First-principles data

Task: estimate the r2SCAN+rVV10 result for C9H4FeN2O4 (P2_1/c).
Answer: principal component of the electric field gradient at the iron site 19.8 ×10²¹ V/m² and asymmetry parameter of the electric field gradient at Fe 0.30

Q: What does r2SCAN give for LaScCu2Ge2 (P-3m1)?
A: The principal component of the electric field gradient at the germanium site is 1.90 ×10²¹ V/m², the asymmetry parameter of the electric field gradient at Ge is 0.00, the abs(CQ) for Ge is 8.99 MHz and the highest Ge NQR frequency is 1.50 MHz.

Task: estimate the r2SCAN result for La2GaSn (P21/m).
Answer: principal component of the electric field gradient at the gallium site -5.91 ×10²¹ V/m², asymmetry parameter of the electric field gradient at Ga 0.63, abs(CQ) for Ga 24.4 MHz, highest Ga NQR frequency 13.0 MHz, principal component of the electric field gradient at the tin site -9.97 ×10²¹ V/m² and asymmetry parameter of the electric field gradient at Sn 0.89

Task: estimate the r2SCAN result for CuAuGa (I4mm).
Answer: principal component of the electric field gradient at the copper site -2.09 ×10²¹ V/m², asymmetry parameter of the electric field gradient at Cu 0.00, abs(CQ) for Cu 11.1 MHz, highest Cu NQR frequency 5.56 MHz, principal component of the electric field gradient at the gallium site -4.91 ×10²¹ V/m² and asymmetry parameter of the electric field gradient at Ga 0.00

Q: What does r2SCAN+U give for NaFe2Mo3O12 (P-1)?
A: The principal component of the electric field gradient at the sodium site is 1.72 ×10²¹ V/m², the asymmetry parameter of the electric field gradient at Na is 0.57, the abs(CQ) for Na is 4.32 MHz and the highest Na NQR frequency is 2.28 MHz.

Task: estimate the r2SCAN result for Ba4Sb6O19 (I23).
Answer: principal component of the electric field gradient at the barium site -1.99 ×10²¹ V/m², asymmetry parameter of the electric field gradient at Ba 0.00, abs(CQ) for Ba 11.3 MHz, highest Ba NQR frequency 5.67 MHz, principal component of the electric field gradient at the antimony site 4.65 ×10²¹ V/m² and asymmetry parameter of the electric field gradient at Sb 0.77

Q: What does r2SCAN give for VCrB2 (Amm2)?
A: The principal component of the electric field gradient at the vanadium site is -0.13 ×10²¹ V/m², the asymmetry parameter of the electric field gradient at V is 0.56, the abs(CQ) for V is 0.169 MHz, the highest V NQR frequency is 0.035 MHz, the principal component of the electric field gradient at the chromium site is -1.96 ×10²¹ V/m² and the asymmetry parameter of the electric field gradient at Cr is 0.09.

Q: What does r2SCAN give for CaRh2Sn (P4/mmm)?
A: The principal component of the electric field gradient at the tin site is 8.96 ×10²¹ V/m² and the asymmetry parameter of the electric field gradient at Sn is 0.00.

Task: estimate the r2SCAN result for NbCuSn (Pnma).
Answer: principal component of the electric field gradient at the niobium site -2.92 ×10²¹ V/m², asymmetry parameter of the electric field gradient at Nb 0.03, abs(CQ) for Nb 22.6 MHz, highest Nb NQR frequency 3.77 MHz, principal component of the electric field gradient at the copper site 3.14 ×10²¹ V/m² and asymmetry parameter of the electric field gradient at Cu 0.50

Task: estimate the r2SCAN result for SrPdVO5 (P-1).
Answer: principal component of the electric field gradient at the strontium site 5.12 ×10²¹ V/m², asymmetry parameter of the electric field gradient at Sr 0.23, abs(CQ) for Sr 37.8 MHz, highest Sr NQR frequency 6.27 MHz, principal component of the electric field gradient at the vanadium site 2.51 ×10²¹ V/m² and asymmetry parameter of the electric field gradient at V 0.87

Q: What does r2SCAN give for RhCuIn2 (P4/mmm)?
A: The principal component of the electric field gradient at the rhodium site is -0.57 ×10²¹ V/m², the asymmetry parameter of the electric field gradient at Rh is 0.00, the principal component of the electric field gradient at the copper site is 0.53 ×10²¹ V/m², the asymmetry parameter of the electric field gradient at Cu is 0.00, the abs(CQ) for Cu is 2.84 MHz and the highest Cu NQR frequency is 1.42 MHz.

Task: estimate the r2SCAN result for BaGa4O7 (P6_3/m).
Answer: principal component of the electric field gradient at the barium site -14.6 ×10²¹ V/m², asymmetry parameter of the electric field gradient at Ba 0.00, abs(CQ) for Ba 83.4 MHz and highest Ba NQR frequency 41.7 MHz